Relaxed structures from a DFT study of cleavage through a sheet of interstitial F in the (111) plane of Rh (Fm-3m); 4.0 F per nm² or 1 per 4 primitive cells of the plane, neutral cell, cut between atomic planes 2.19 Å apart

They can include metastable forms, forms that only their symmetry keeps from distorting, and reference structures, such as a clean host or a free molecule. Many lattices were held, and may come from another functional. Learned potentials proposed many of the starting structures, and made any amorphous part.

A slab (1 F and 28 Rh atoms), relaxed in r2SCAN with the first 4 atoms held:
29
Lattice="5.3743 0 0 2.6871 4.6543 0 0 0 25.7" pbc="T T F"
Rh 1.343 0.774 12.832
Rh 4.03 0.774 12.832
Rh 2.687 3.102 12.832
Rh 5.374 3.102 12.832
Rh 1.346 0.773 6.301
Rh 4.027 0.773 6.301
Rh 2.687 3.101 6.299
Rh 5.373 3.105 6.301
Rh 2.686 1.55 8.444
Rh 5.374 1.55 8.449
Rh 4.03 3.877 8.444
Rh 6.717 3.878 8.446
Rh 1.345 2.328 10.622
Rh 4.027 2.328 10.622
Rh 2.686 4.65 10.622
Rh 5.374 4.653 10.619
Rh 2.686 1.547 15.044
Rh 5.373 1.55 15.038
Rh 4.033 3.879 15.044
Rh 6.714 3.879 15.044
Rh 1.344 2.326 17.195
Rh 4.029 2.327 17.195
Rh 2.687 4.652 17.195
Rh 5.374 4.653 17.329
Rh 2.687 3.101 19.332
Rh 1.356 0.767 19.385
Rh 4.018 0.767 19.385
Rh 5.374 3.116 19.385
F 5.378 1.548 20.958

A periodic cell of the crystal with a sheet of the guest (Rh28F), relaxed in r2SCAN:
{"group": "R3m", "cell": {"a": 5.374, "c": 47.891}, "sites": [["F", "3a", 0, 0, 0.837], ["Rh", "3a", 0, 0, 0.0924], ["Rh", "3a", 0, 0, 0.2399], ["Rh", "3a", 0, 0, 0.3767], ["Rh", "3a", 0, 0, 0.5221], ["Rh", "3a", 0, 0, 0.6654], ["Rh", "3a", 0, 0, 0.7967], ["Rh", "3a", 0, 0, 0.9523], ["Rh", "9b", 0.0016, 0.5008, 0.6649], ["Rh", "9b", 0.0019, 0.5009, 0.2399], ["Rh", "9b", 0.008, 0.504, 0.0894], ["Rh", "9b", 0.1667, 0.3335, 0.1387], ["Rh", "9b", 0.1671, 0.3342, 0.2858], ["Rh", "9b", 0.1672, 0.3345, 0.7113], ["Rh", "9b", 0.1782, 0.3565, 0.8623]]}
